First-principles data

| Crystal | System | Theory | Remark | Change in formation energy at -2% biaxial strain in the (001) plane in the most favourable orientation (charge 0) [meV] |
|---|---|---|---|---|
| ZB GaAs | tin dopant on a gallium site neighboring the arsenic vacancy, in its lowest form at each charge | HSE06 hybrid DFT | it may have changed its form | -466 |